Calculated properties

| compound | space group | method | ρ [g/cm^3] | energy above the lowest-energy combination of other phases [meV per atom] | cohesive energy of the solid [eV per atom] |
|---|---|---|---|---|---|
| UNpF9 | P422 | DFT-r2SCAN | 8.09 | 96 | 5.40 |